Calculated properties

Within r2SCAN, cubic Na₃TlCl₄ (space group Pm3̄m) is found to have a magnetic moment per atom of 0.00 Bohr magnetons per atom.

tetragonal LaRh₂Sb₂ (space group P4/nmm) was studied in r2SCAN (remark: the magnetic order is undecided), where its magnetic moment per atom equals 0.00 Bohr magnetons per atom.

hexagonal HfZr₂ (space group P6/mmm) was studied in PBEsol, where its magnetic moment per atom equals 0.00 Bohr magnetons per atom.

Li2CaHg (space group Fm-3m) was studied in r²SCAN+rVV10, where its magnetic moment per atom equals 0.00 Bohr magnetons per atom.

tetragonal YbFeRuP₂ (space group I4̄m2) was studied in r2SCAN, where its magnetic moment per atom equals 0.00 Bohr magnetons per atom.

Li2TcN3 (space group C2/m) was studied in r2SCAN, where its magnetic moment per atom equals 0.00 Bohr magnetons per atom.

Within r²SCAN+U, tetragonal chromium(II,III) oxide (Cr₃O₄) (space group I4₁/amd) (remark: the magnetic order is undecided) is found to have a magnetic moment per atom of 0.00 Bohr magnetons per atom.

Within r2SCAN, cubic Cu₄CdIn (space group F4̄3m) is found to have a magnetic moment per atom of 0.00 Bohr magnetons per atom.

Hg2AuNbF6 (space group P-31m) was studied in r²SCAN+rVV10, where its magnetic moment per atom equals 0.00 Bohr magnetons per atom.

beta-tin-type indium antimonide (space group I4̄m2) was studied in r2SCAN, where its magnetic moment per atom equals 0.00 Bohr magnetons per atom.

Within r²SCAN+rVV10, AgSbS2 (space group C2/c) is found to have a magnetic moment per atom of 0.00 Bohr magnetons per atom.

Within r²SCAN+rVV10, orthorhombic NaGeI₃ (space group Cmc2₁) is found to have a magnetic moment per atom of 0.00 Bohr magnetons per atom.